Computed values

Ga4GeS4 (Pa-3)
functional: Boltzmann equation in r2SCAN
fraction of the phonon thermal conductivity carried by interband tunneling at room temperature (r2SCAN BTE): 2.93 %
ratio of largest to smallest principal lattice thermal conductivity at room temperature from the phonon Boltzmann equation at the r²SCAN level: 1.00
lowest principal lattice thermal conductivity at room temperature from the phonon Boltzmann equation with r2SCAN force constants: 8.79 W m⁻¹ K⁻¹
average phonon broadening relative to mode frequency at room temperature from the BTE with the r2SCAN functional: 0.64 %
isotropic average of the lattice thermal conductivity at room temperature at the r2SCAN level: 8.79 W m⁻¹ K⁻¹